Computed values

According to DFT (PBEsol), the band of the C-C stretch of CH bonded to two C and Hf (the lower in wavenumber of 2 such; 2 modes per cell) at the reacting site after the step O-H* + HfCp2Cl2 → O-Hf(C5H5)2Cl* + HCl on Q³ α-cristobalite SiO₂(101) surface (4.9 SiOH nm⁻²) (cell covering 1.6 square nanometres) (remark: the product may have lower forms) has an average length of the bonds undergoing the stretching vibration of 1.418 Å.